{"compound": "YIn2N3", "space_group": "Cmc21", "method": "HSE06 with spin-orbit coupling where it matters, averaged at 300 K, over all directions", "mean hole mass in HSE06 [mₑ]": 4.19}
{"compound": "rock-salt PbSe", "measured": "hole mass = 0.34 m_e (weighted average)", "method": "HSE06 with spin-orbit coupling where it matters, averaged at 300 K", "mean hole mass in HSE06 [mₑ]": 0.07}
{"compound": "ZrNH", "space_group": "P21/m", "method": "HSE06 with spin-orbit coupling where it matters, averaged at 300 K, over all directions", "mean hole mass in HSE06 [mₑ]": 0.45}
{"compound": "ZrSe2S", "space_group": "P21/m", "system": "carriers: both", "method": "HSE06 with spin-orbit coupling where it matters, averaged at 300 K", "mean hole mass in HSE06 [mₑ]": 1.66}
{"compound": "Li2TiO2", "space_group": "P63/mmc", "method": "HSE06 with spin-orbit coupling where it matters, averaged at 300 K, over all directions", "mean hole mass in HSE06 [mₑ]": 1.29}
{"compound": "ordered Hg0.2Zn0.8Te", "space_group": "#4", "system": "carriers: both", "method": "HSE06 with spin-orbit coupling where it matters, averaged at 300 K, over all directions", "mean hole mass in HSE06 [mₑ]": 0.44}
{"compound": "Al2GeSe", "space_group": "#26", "method": "HSE06 with spin-orbit coupling where it matters, averaged at 300 K, over all directions", "mean hole mass in HSE06 [mₑ]": 0.41}
{"compound": "CuCaO2", "space_group": "#12", "method": "HSE06 with spin-orbit coupling where it matters, averaged at 300 K", "remark": "without spin-orbit coupling", "mean hole mass in HSE06 [mₑ]": 2.50}
{"compound": "tetragonal scheelite VBiO4", "method": "HSE06 with spin-orbit coupling where it matters, averaged at 300 K, over all directions", "mean hole mass in HSE06 [mₑ]": 1.20}
{"compound": "ZrSeS2", "space_group": "#11", "system": "carriers: holes", "method": "HSE06 with spin-orbit coupling where it matters, averaged at 300 K, over all directions", "mean hole mass in HSE06 [mₑ]": 0.48}
{"compound": "Sr6PbFe4O10Cl6", "space_group": "P-4m2", "system": "carriers: holes", "method": "HSE06 with spin-orbit coupling where it matters, averaged at 300 K, over all directions", "remark": "without spin-orbit coupling", "mean hole mass in HSE06 [mₑ]": 0.49}
{"compound": "InS", "space_group": "#140", "system": "carriers: holes", "method": "HSE06 with spin-orbit coupling where it matters, averaged at 300 K, over all directions", "mean hole mass in HSE06 [mₑ]": 0.48}
{"compound": "Sr3PbO4", "space_group": "Pm-3m", "method": "HSE06 with spin-orbit coupling where it matters, averaged at 300 K, over all directions", "mean hole mass in HSE06 [mₑ]": 0.15}
{"compound": "SnTiO3", "space_group": "#87", "method": "HSE06 with spin-orbit coupling where it matters, averaged at 300 K", "mean hole mass in HSE06 [mₑ]": 0.86}
{"compound": "TlF-II", "method": "HSE06 with spin-orbit coupling where it matters, averaged at 300 K, over all directions", "mean hole mass in HSE06 [mₑ]": 1.98}